DFT results

According to SevenNet-l3i5 (machine-learned potential), monoclinic ordered Hf0.5Ti0.5MoSi4 in Pm, no. 6 (+0.8% biaxial strain parallel to (100)) has an energy relative to the unstrained structure of 0.802 meV/atom and an average in-plane stress (σ_xx + σ_yy)/2 (tensile > 0) of 1.086 GPa. According to GGA-PBEsol, rhombohedral Sr4PtO6 in R-3c, no. 167 (+1% [1-100] uniaxial strain) has an energy relative to the unstrained structure of 0.474 meV/atom and a uniaxial stress σ (positive in tension) of 1.173 GPa. At the MACE-MPA-0 (machine-learned potential) level, trigonal InGaAlN3 in P3m1, no. 156 ((0001) in-plane biaxial strain of -2.25%, no out-of-plane cell relaxation) shows an energy relative to the unstrained structure of 16.23 meV/atom and an average in-plane stress (σ_xx + σ_yy)/2 (tensile > 0) of -9.633 GPa. According to EAM (force field), orthorhombic CoAg3 in Pmm2, no. 25 (+3% [100] uniaxial strain) has an energy relative to the unstrained structure of 4.795 meV/atom and a uniaxial stress σ (positive in tension) of 3.015 GPa. At the SevenNet-l3i5+D3(BJ) (machine-learned potential) level, ilmenite zinc metastannate (+0.5% biaxial strain parallel to (10-10)) shows an energy relative to the unstrained structure of 0.391 meV/atom and an average in-plane stress (σ_xx + σ_yy)/2 (tensile > 0) of 1.059 GPa. At the PET-OMAD-S (machine-learned potential) level, cubic Mo6IrAu in Pm-3, no. 200 (+2% biaxial strain parallel to (110)) shows an energy relative to the unstrained structure of 13.11 meV/atom and an average in-plane stress (σ_xx + σ_yy)/2 (tensile > 0) of 6.787 GPa. According to PET-OMat-S (machine-learned potential), trigonal ordered Cd0.875Zn0.125S in P3m1, no. 156 (+0.8% biaxial strain parallel to (11-20)) has an energy relative to the unstrained structure of 0.795 meV/atom and an average in-plane stress (σ_xx + σ_yy)/2 (tensile > 0) of 0.644 GPa. At the SevenNet-l3i5 (machine-learned potential) level, Si5C3Ge2 in I-4m2 (+0.8% biaxial strain in the (001) plane) (remark: doubtful: it relaxed to a cell whose proportions differ from the given one's by over 8%) shows an energy relative to the unstrained structure of 0.644 meV/atom and an average in-plane stress (σ_xx + σ_yy)/2 (tensile > 0) of 0.906 GPa. According to PET-MAD-S 1.6 (machine-learned potential), hexagonal TaSiC2 in P6_3mc, no. 186 (+2.25% biaxial strain parallel to (0001)) has an energy relative to the unstrained structure of 14.22 meV/atom and an average in-plane stress (σ_xx + σ_yy)/2 (tensile > 0) of 7.974 GPa. According to r2SCAN+D3(BJ), hexagonal ordered W0.5Mo0.5SeTe in P-6m2, no. 187 (+0.5% biaxial strain parallel to (0001)) has an energy relative to the unstrained structure of 0.614 meV/atom and an average in-plane stress (σ_xx + σ_yy)/2 (tensile > 0) of 0.947 GPa. According to r²SCAN, AlInGa2O6 in P-3m1 (+0.75% biaxial strain in the (10-10) plane) (remark: doubtful: it includes the strain energy of another functional's geometry) has an energy relative to the unstrained structure of 3.168 meV/atom. At the MACE-MPA-0 (machine-learned potential) level, CdHgSSe in R3m (-1.5% uniaxial strain along [0001]) shows an energy relative to the unstrained structure of 1.216 meV/atom and a uniaxial stress σ (positive in tension) of -0.897 GPa.